According to r2SCAN-D4//ωB97X-D3(BJ), the reactant complex of the gas-phase abstraction Cu(iPr-amd) + CH3 → Cu(CH3CH(CH2)NC(CH3)NCH(CH3)CH3) + CH4 (doublet; iPr-amd: N,N'-diisopropylacetamidinate) (remark: not checked against measurements) has an enthalpy relative to the separated reactants at 298 K of -188.4 kJ mol⁻¹. According to r2SCAN-D4//ωB97X-D3(BJ) (ωB97X-V for some structures), a ligand-exchange intermediate for WOF4(g) + AlH3(g) → WH(O)F3(g) + AlH2F(g) (singlet, with both the old and the new bonds) (remark: not checked against measurements) has an enthalpy relative to the separated reactants at 298 K of -127.1 kJ mol⁻¹. According to PW6B95-D3(BJ)//ωB97X-D3(BJ), the reactant complex of the gas-phase abstraction Ru(CH3)Cp(CO)2 + OH → Ru(CH2)Cp(CO)2 + H2O (doublet) (remark: not checked against measurements) has an enthalpy relative to the separated reactants at 298 K of -13.0 kJ mol⁻¹. According to r2SCAN-D4//ωB97X-D3(BJ), the pre-reactive complex of the abstraction Al(C2H5)3 + OH → Al(CH3CH)(C2H5)2 + H2O in the gas phase (doublet) (remark: not checked against measurements) has an enthalpy relative to the separated reactants at 298 K of -277.1 kJ mol⁻¹. At the r2SCAN-D4//ωB97X-D3(BJ) level, the reactant-side complex (SiCl(CH3)3 + Si(O)(OSiH3)3 → SiCl(CH2)(CH3)2 + Si(OH)(OSiH3)3, gas phase) (doublet; second reactant: a molecular model of a non-bridging oxygen, which is an Si-O radical; surface modeled: silica) (remark: not checked against measurements) shows an enthalpy relative to the separated reactants at 298 K of -30.2 kJ mol⁻¹. At the r2SCAN-D4//ωB97X-D3(BJ) level, the reactant complex of the gas-phase abstraction Ru(chd)(CO)3 + Cl → Ru(cyclo[CH2CHCHCHCHCH])(CO)3 + HCl (doublet; chd: 1,3-cyclohexadiene) (remark: not checked against measurements) shows an enthalpy relative to the separated reactants at 298 K of -153.3 kJ mol⁻¹. According to PW6B95-D3(BJ)//ωB97X-D3(BJ), the exit-channel complex of the protolysis Hf(CH3O)4(g) + HCl(g) → Hf(CH3O)3Cl(g) + CH3OH(g) (singlet) (remark: not checked against measurements) has an enthalpy relative to the separated reactants at 298 K of -89.3 kJ mol⁻¹. At the r2SCAN-D4//ωB97X-D3(BJ) level, the reactant-side complex (Si(OCH3)3(CH2CH2CH3) + Si(O)(OSiH3)3 → Si(OCH3)3(CH2CHCH3) + Si(OH)(OSiH3)3, gas phase) (doublet; second reactant: a molecular model of a non-bridging oxygen, which is an Si-O radical; surface modeled: silica) (remark: not checked against measurements) shows an enthalpy relative to the separated reactants at 298 K of -48.9 kJ mol⁻¹.